Simulation summary

| Compound | Method | Remark | Radius of the largest interstitial hole, to the nearest nucleus [Å] |
|---|---|---|---|
| Σ49 (9-14)[11-2] symmetric tilt grain boundary in bcc Mo | r²SCAN | - | 2.25 |
| the Σ35 (513)[11-2] symmetric tilt grain boundary in fluorite CoSi2 | r²SCAN | may include another fault beside the boundary; a lower structure may exist | 2.30 |
| Σ59 (553)[1-10] symmetric tilt grain boundary in CsCl-type NiAl | r²SCAN | - | 2.04 |
| the Σ3 (11-1)/(-1-15)[1-10] asymmetric tilt grain boundary in fcc Rh | r²SCAN | - | 2.02 |
| rutile TiO2 (101)[010] symmetric tilt grain boundary | r²SCAN | may depend on the cell's size; a lower structure may exist | 1.97 |
| asymmetric tilt grain boundary in fcc Cu with tilt axis [111], θ = 8.9° and GB planes (0 1 -1)/(1 5 -6) | r²SCAN | a lower structure may exist; may depend on the cell's size | 1.93 |
| asymmetric 33.6° grain boundary (-2 -13 5)/(-3 -3 2) (Σ33) in fcc Al | r²SCAN | - | 2.31 |
| MoSi2 (C11b), (1 0 11)[010] symmetric tilt grain boundary | r²SCAN | - | 2.12 |